Simulation summary

1. the reaction N2H4* → NH2NH* + H* on Ir(111) precovered with 1.9 (Cp) per nm², 1.61 nm² cell: rev-vdW-DF2 (remark: this method missed its lab check on clean surfaces' barriers; the layer has a lower arrangement that the search missed; the clean surface's cell may differ in width) change in apparent activation energy relative to the clean surface, both measured from the gas phase 0.44 eV
2. *TiBr₄ + *H → *TiBr₃ + *HBr on C54-TiSi₂(111), Si-terminated, with 17.6 H/nm² preadsorbed, 1.36 nm² cell: RPBE//rev-vdW-DF2 (remark: the layer has a lower arrangement that the search missed; the barrier may be too high, as the path starts above the reactants' lowest state; the surface itself rearranges; the layer rearranges into a higher form than its reference, and a lower one may exist; the search may have missed a lower arrangement of the layer; may include a further rebuilding of the surface; the path's real top is probably higher; only an estimate, as no saddle converged; it binds differently on the clean surface) change in apparent activation energy relative to the clean surface, both measured from the gas phase 1.62 eV
3. bond cleavage in (CH₃)₃CNH₂* to yield CH₃C(CH₂)(CH₃)NH₂* and H* on Rh(111) with an acetylacetonate adlayer of 1.9 ligands nm⁻², 1.57 nm² cell, acac: acetylacetonate: RPBE//rev-vdW-DF2 (remark: the clean surface's cell may differ in width) change in apparent activation energy relative to the clean surface, both measured from the gas phase 0.49 eV
4. the reaction Ru(CH2CHCH2)2(cod)* → Ru(CH2CHCH2)(CH2CCH2)(cod)* + H* on Ru(0001) precovered with 7.5 NH per nm², 1.59 nm² cell, cod: 1,5-cyclooctadiene: rev-vdW-DF2 (remark: this method missed its lab check on clean surfaces' barriers; the layer has a lower arrangement that the search missed; it binds differently on the clean surface) change in apparent activation energy relative to the clean surface, both measured from the gas phase 0.92 eV
5. F transfer to the surface (WOF₄* → WOF₃* + F*) on the Si-terminated (112) slab of tetragonal WSi₂ with a preadsorbed Cl layer of 6.4 atoms nm⁻², 1.24 nm² cell: rev-vdW-DF2 (remark: this method missed its lab check on clean surfaces' barriers; the layer has a lower arrangement that the search missed; the surface itself rearranges; may include a further rebuilding of the surface; it binds differently on the clean surface; the clean surface's value is doubtful) change in apparent activation energy relative to the clean surface, both measured from the gas phase 0.78 eV
6. SiH₃Cl* dissociation to SiH₂Cl* + H* on the Ni/Si termination of NiSi(111), Cp-precovered at 1.9 nm⁻², 1.54 nm² cell: rev-vdW-DF2 (remark: this method missed its lab check on clean surfaces' barriers; the surface itself rearranges; it binds differently on the clean surface; the clean surface's cell may differ in width; the clean surface's value is doubtful) change in apparent activation energy relative to the clean surface, both measured from the gas phase -0.07 eV
7. reaction Co(CH3N(CH2)CH2CH2N(CH3)CH3)* → Co* + CH3N(CH2)CH2CH2N(CH3)CH3* on Al/Co-terminated CoAl(110) precovered with 2.2 I per nm², 0.91 nm² cell: RPBE//rev-vdW-DF2 (remark: the barrier may be too high, as the path starts above the reactants' lowest state; only an estimate, as no saddle converged; the clean surface's value is doubtful) change in apparent activation energy relative to the clean surface, both measured from the gas phase 0.35 eV
8. cleavage of SiH₄* into SiH₃* and H* on CsCl-structured RuSi(110) with Ru/Si termination and 14.4 preadsorbed Si per nm², 0.97 nm² cell: r2SCAN+rVV10//rev-vdW-DF2 (remark: the same calculation in rev-vdW-DF2 missed its lab check on clean surfaces' barriers; the surface itself rearranges; it binds differently on the clean surface) change in apparent activation energy relative to the clean surface, both measured from the gas phase 2.06 eV
9. reaction AlH(CH3)2* → AlH(CH3)* + CH3* on Al-terminated θ-CuAl2(001) precovered with 1.1 iPr-amd per nm², 1.83 nm² cell, iPr-amd: N,N'-diisopropylacetamidinate: RPBE//rev-vdW-DF2 (remark: the clean surface's cell may differ in width) change in apparent activation energy relative to the clean surface, both measured from the gas phase 0.36 eV
10. reaction ScCp2Cl* → ScCp2* + Cl* on Al/Sc-terminated Al3Sc(111) precovered with 6.9 CH3 per nm², 2.03 nm² cell: RPBE//rev-vdW-DF2 (remark: it binds differently on the clean surface) change in apparent activation energy relative to the clean surface, both measured from the gas phase 1.48 eV
11. the reaction NH3* → NH2* + H* on Mo(110) precovered with 1.1 PhMe per nm², 1.75 nm² cell: rev-vdW-DF2 (remark: this method missed its lab check on clean surfaces' barriers; the clean surface's cell may differ in width) change in apparent activation energy relative to the clean surface, both measured from the gas phase 0.09 eV
12. elementary step SiHCl₃* → SiHCl₂* + Cl* on CoSi₂(111) (Si termination) with N,N'-diisopropylacetamidinate pre-adsorbed at 1.3 per nm², 1.49 nm² cell, iPr-amd: N,N'-diisopropylacetamidinate: rev-vdW-DF2 (remark: this method missed its lab check on clean surfaces' barriers; the clean surface's cell may differ in width; it binds differently on the clean surface) change in apparent activation energy relative to the clean surface, both measured from the gas phase -0.09 eV
13. MoO₂Cl₂(ads) → MoO₂Cl(ads) + Cl(ads) on Mo₃Si(110) (Si termination, O precoverage 11.8 nm⁻²), 1.35 nm² cell: rev-vdW-DF2 (remark: this method missed its lab check on clean surfaces' barriers; the layer has a lower arrangement that the search missed; the surface itself rearranges; the layer rearranges into a higher form than its reference, and a lower one may exist) change in apparent activation energy relative to the clean surface, both measured from the gas phase 1.91 eV
14. H transfer to the surface (SiH₃CH₃* → SiH₂CH₃* + H*) on the Si-terminated (112) slab of tetragonal MoSi₂ with a preadsorbed I layer of 5.6 atoms nm⁻², 1.24 nm² cell: optB88-vdW//rev-vdW-DF2 (remark: the same calculation in rev-vdW-DF2 missed its lab check on clean surfaces' barriers; the barrier may be far too high, as the path may not begin at the reactant's lowest pose; the surface itself rearranges; the layer rearranges into a higher form than its reference, and a lower one may exist; the search may have missed a lower arrangement of the layer; it binds differently on the clean surface) change in apparent activation energy relative to the clean surface, both measured from the gas phase 0.71 eV
15. Al(CH₃)₂Cl* → Al(CH₃)Cl* + CH₃* on Al₃Ta(110) with Al termination and a CH₃O precoverage of 8.6 per nm², 1.4 nm² cell: r2SCAN+rVV10//rev-vdW-DF2 (remark: the same calculation in rev-vdW-DF2 missed its lab check on clean surfaces' barriers; the layer has a lower arrangement that the search missed; the surface itself rearranges; the layer rearranges into a higher form than its reference, and a lower one may exist; the clean surface was searched harder than the layer; it binds differently on the clean surface; the clean surface's value is doubtful) change in apparent activation energy relative to the clean surface, both measured from the gas phase 2.45 eV
16. reaction Ir(CO)2* → Ir(CO)* + CO* on Si-terminated IrSi(011) (axes b < a < c) precovered with 15.3 Si per nm², 1.57 nm² cell: rev-vdW-DF2 (remark: this method missed its lab check on clean surfaces' barriers; the barrier may be too high, as the path starts above the reactants' lowest state; the surface itself rearranges; the layer is metastable; the clean surface was searched harder than the layer) change in apparent activation energy relative to the clean surface, both measured from the gas phase -0.70 eV
17. the reaction TaI* → Ta* + I* on Si-terminated TaSi2(10-12) precovered with 15.7 Si per nm², 1.53 nm² cell: r2SCAN+rVV10//rev-vdW-DF2 (remark: the same calculation in rev-vdW-DF2 missed its lab check on clean surfaces' barriers; the surface itself rearranges; counts from the reactant's rearranged layer; the top may be too high, as its layer is in a higher form than the reactant's; the layer is metastable) change in apparent activation energy relative to the clean surface, both measured from the gas phase -0.97 eV
18. reaction Ni(CH2CHCH2)(Cp)* → Ni(Cp)* + CH2CHCH2* on Al/Ni-terminated NiAl(110) precovered with 5.3 CH3 per nm², 0.94 nm² cell: optB88-vdW//rev-vdW-DF2 (remark: the same calculation in rev-vdW-DF2 missed its lab check on clean surfaces' barriers; DFT didn't follow the whole path; the clean surface's value is doubtful; it binds differently on the clean surface) change in apparent activation energy relative to the clean surface, both measured from the gas phase -0.36 eV
19. reaction Ni(PF3)* → Ni* + PF3* on Ni-terminated δ-Ni2Si(100) (axes b < a < c) precovered with 1.9 PF3 per nm², 1.05 nm² cell: rev-vdW-DF2 (remark: this method missed its lab check on clean surfaces' barriers; the clean surface's value is doubtful) change in apparent activation energy relative to the clean surface, both measured from the gas phase 0.22 eV
20. the reaction Ru(acac)3* → Ru(acac)2* + acac* on Al-terminated RuAl(100) precovered with 11.2 H per nm², 1.61 nm² cell, acac: acetylacetonate: r2SCAN+rVV10//rev-vdW-DF2 (remark: the same calculation in rev-vdW-DF2 missed its lab check on clean surfaces' barriers; the clean surface's value is doubtful) change in apparent activation energy relative to the clean surface, both measured from the gas phase -1.35 eV
21. the reaction SiHCl3* → SiHCl2* + Cl* on Co/Si-terminated CoSi(100) precovered with 8.5 Cl per nm², 1.17 nm² cell: r2SCAN+rVV10//rev-vdW-DF2 (remark: the same calculation in rev-vdW-DF2 missed its lab check on clean surfaces' barriers; the saddle has no imaginary mode on a rigid slab; the layer rearranges into a higher form than its reference, and a lower one may exist; the slab's lower magnetic state isn't used; it binds differently on the clean surface) change in apparent activation energy relative to the clean surface, both measured from the gas phase 3.55 eV
22. surface reaction SiH₄* → SiH₃* + H* on silicon-terminated NiSi₂(111) precovered with 7.8 CO/nm², 1.15 nm² cell: rev-vdW-DF2 (remark: this method missed its lab check on clean surfaces' barriers; the layer has a lower arrangement that the search missed; counts from the reactant's rearranged layer; the top may be too high, as its layer is in a higher form than the reactant's; the layer is metastable; only an estimate, as no saddle converged; it binds differently on the clean surface) change in apparent activation energy relative to the clean surface, both measured from the gas phase -0.30 eV
23. SiH₃Cl* → SiH₃* + Cl* step on a RhSi(011) surface (MnP type, b < a < c) terminated by Si and precovered with 12.6 Si atoms per nm², 1.58 nm² cell: optB88-vdW//rev-vdW-DF2 (remark: the same calculation in rev-vdW-DF2 missed its lab check on clean surfaces' barriers; the search may have missed a lower arrangement of the layer; it binds differently on the clean surface; the clean surface's value is doubtful) change in apparent activation energy relative to the clean surface, both measured from the gas phase 0.65 eV
24. transfer of one hydrogen atom from CH₂CHCH₂* to the surface, leaving CH₂CHCH*, on RhAl(110) (Al/Rh-terminated, 5.9 preadsorbed AlCl/nm²), 1.01 nm² cell: r2SCAN+rVV10//rev-vdW-DF2 (remark: the same calculation in rev-vdW-DF2 missed its lab check on clean surfaces' barriers; a lower path, on which other bonds change too, may exist; only an estimate, as no saddle converged) change in apparent activation energy relative to the clean surface, both measured from the gas phase 1.89 eV